fluorinated monoclinic HfO2(-111), with 18.3 F per nm², C atom (bonded to 3 H and C) of intact adsorbed EtOH, coverage 0.76 per nm² by PBEsol ΔSCF on r2SCAN+rVV10 geometries (remark: not checked against measurements; the surface is metastable, as it has a lower form; a bond of the surface opens) => core-level C 1s binding-energy shift (relative to C bonded to 3 H and C in gaseous EtOH) 0.25 eV